{"compound": "reaction cyclo[CH(Si)CHCHCHCH]* → (Cp)* + Si* on Si/Ti-terminated C54-TiSi2(131) (axes a < b < c)", "method": "harmonic transition-state theory on optB88-vdW//rev-vdW-DF2", "remark": "the same calculation in rev-vdW-DF2 missed its lab check on barriers; the saddle is mainly another motion than the bond's breaking", "log10 k_f(200 °C) in s⁻¹": 10.9, "log10 k_f(300 °C) in s⁻¹": 11.1, "log10 k_f(400 °C) in s⁻¹": 11.2, "log10 of the reverse rate coefficient in s⁻¹ per surface site at 300 °C, for unit coverages of the reacting species": 2.1}
{"compound": "the reaction C6H6* + O* → cyclo[CCHCHCHCHCH]* + OH* on Ru(0001)", "method": "harmonic transition-state theory on rev-vdW-DF2", "remark": "this method missed its lab check on barriers", "log10 of the forward rate constant in site⁻¹ s⁻¹ at 200 °C and unit coverages": -5.4, "log10 of the forward rate constant in site⁻¹ s⁻¹ at 300 °C and unit coverages": -2.2, "log10 of the forward rate constant in site⁻¹ s⁻¹ at 400 °C and unit coverages": 0.1, "log10 of the reverse rate coefficient in s⁻¹ per surface site at 300 °C, for unit coverages of the reacting species": 6.4}
{"compound": "elementary step SiH₃OH* + * → SiH₃* + OH* on Mo(111)", "method": "harmonic transition-state theory on rev-vdW-DF2", "remark": "this method missed its lab check on barriers; it probably has a faster way to split; only an estimate, as no saddle converged", "log10 k_f(200 °C) in s⁻¹": 12.0, "log10 k_f(300 °C) in s⁻¹": 12.2, "log10 k_f(400 °C) in s⁻¹": 12.4, "log10 of the reverse rate coefficient in s⁻¹ per surface site at 300 °C, for unit coverages of the reacting species": 0.7, "log10 of the probability of reaction per surface impingement from the gas at 300 °C": 0.0}
{"compound": "Al(CH₃)₂* + TaBr₅* → Al(CH₃)₂Br* + TaBr₄* step on the (110) surface of Al₃Ta with Al termination", "method": "harmonic transition-state theory on RPBE//rev-vdW-DF2", "remark": "a lower minimum lies just before the saddle", "log10 of the forward rate constant in site⁻¹ s⁻¹ at 200 °C and unit coverages": 10.3, "log10 of the forward rate constant in site⁻¹ s⁻¹ at 300 °C and unit coverages": 10.6, "log10 of the forward rate constant in site⁻¹ s⁻¹ at 400 °C and unit coverages": 10.8}
{"compound": "elementary step CH₂CCO* + * → CH₂C* + CO* on Rh(111)", "method": "harmonic transition-state theory on rev-vdW-DF2", "remark": "this method missed its lab check on barriers", "log10 k_f(200 °C) in s⁻¹": 11.6, "log10 k_f(300 °C) in s⁻¹": 11.9, "log10 k_f(400 °C) in s⁻¹": 12.1, "log10 of the reverse rate coefficient in s⁻¹ per surface site at 300 °C, for unit coverages of the reacting species": 1.0, "log10 of the probability of reaction per surface impingement from the gas at 300 °C": 0.0}
{"compound": "the reaction SiHCl2* → SiHCl* + Cl* on Si-terminated IrSi(011) (axes b < a < c)", "method": "harmonic transition-state theory on RPBE//rev-vdW-DF2", "log10 k_f(200 °C) in s⁻¹": 11.4, "log10 k_f(300 °C) in s⁻¹": 11.6, "log10 k_f(400 °C) in s⁻¹": 11.8, "log10 of the reverse rate coefficient in s⁻¹ per surface site at 300 °C, for unit coverages of the reacting species": 7.5}
{"compound": "CH₃NCH* dissociation to CH₃N* + CH* on NbSi₂(10-12)-Si", "method": "harmonic transition-state theory on RPBE//rev-vdW-DF2", "log10 k_f(200 °C) in s⁻¹": 6.2, "log10 k_f(300 °C) in s⁻¹": 7.5, "log10 k_f(400 °C) in s⁻¹": 8.4, "log10 of the reverse rate coefficient in s⁻¹ per surface site at 300 °C, for unit coverages of the reacting species": -1.3}
{"compound": "reaction iPr-dad* → 2 CH3CH(CH3)NCH* on Al/Ni-terminated NiAl(110)", "system": "iPr-dad: 1,4-diisopropyl-1,4-diazabutadiene", "method": "harmonic transition-state theory on optB88-vdW//rev-vdW-DF2", "remark": "the same calculation in rev-vdW-DF2 missed its lab check on barriers", "log10 k_f(200 °C) in s⁻¹": 4.2, "log10 k_f(300 °C) in s⁻¹": 5.7, "log10 k_f(400 °C) in s⁻¹": 6.7, "log10 of the reverse rate coefficient in s⁻¹ per surface site at 300 °C, for unit coverages of the reacting species": 6.2, "log10 of the probability of reaction per surface impingement from the gas at 300 °C": 0.0}